DFT results

According to sX-LDA, a nanosheet of ytterbium oxybromide (P4/nmm, No. 129) (2 ML) (remark: 4f levels left out) has a theoretical smallest valence-to-conduction band gap at the same k-point of 5.453 eV.

According to DFT (r2SCAN), CdHg2S3 (100) (Cmc21, No. 36) (18.6-Å-thick slab) has an ionization potential (IP) of 5.32 eV.